DFT results

## Cs5KTi2O7 (Pc), temperature: 300
Boltzmann equation in PET-MAD, on a structure that the potential relaxed and DFT didn't results
MLIP-BTE average phonon linewidth normalized by frequency at 300 K: 14.63 %

## V15F32 (P-1), temperature: 300
Boltzmann equation in PET-OMat, on a structure that the potential relaxed and DFT didn't results
MLIP-BTE average phonon linewidth normalized by frequency at 300 K: 1.36 %
relative coherence contribution to the lattice thermal conductivity at 300 K (BTE, machine-learned potential): 13.33 %
relative contribution of four-phonon processes to the scattering of heat-carrying modes at 300 K, from the Boltzmann transport equation with a machine-learned potential: 5.4 %
MFP below which phonons contribute 50% of κ_lat at 300 K (ML potential, BTE): 29.4 nm